Compound, System, Theory, Remark, Stable charge across the gap of amorphous InGa3Zn2O8 [e]
an O vacancy with added H near the interface of amorphous HfO2 on amorphous InGa3Zn2O8, 1.0 Å into the amorphous HfO2 from interface 1, HSE, one site in one model; shallow levels aren't counted; the passivant doesn't stay bonded at the defect; includes a wider rearrangement of the stack, 3
Mg on Ga's site with added H near the interface of amorphous Al2O3 on amorphous InGa3Zn2O8, 2.3 Å into the amorphous InGa3Zn2O8 from interface 1, HSE, one site in one model; shallow levels aren't counted, 0.00